Calculated properties

We ran r2SCAN meta-GGA on CoBe2Al4 [Cmcm] and found that its volume is 13 Å^3/atom.